DFT results

Crystal  Symmetry  Case  Functional  Remark  Result
rhombohedral CsMgN3O6  R3, #146  -  MACE-MPA-0 (machine-learned potential)  -  E_form -1.0 eV/atom
monoclinic ordered In0.5Ga0.5S0.25Te0.5Se0.25  Pm, #6  -  rVV10  -  K0 26 GPa
TaNbGe  Fmmm  +2% uniaxial strain along [001], other dimensions held  r2SCAN meta-GGA  -  average nearest-neighbor distance 2.676 Å; distance from tantalum to the closest atom in its first coordination shell 2.680 Å; maximum first-shell Ta–neighbour separation r_max 3.363 Å
tetragonal LiMnSb  P4/nmm, #129  -  MACE-MPA-0 (machine-learned potential)  not the ground state; without LO-TO splitting  ω_max(Γ) 289 1/cm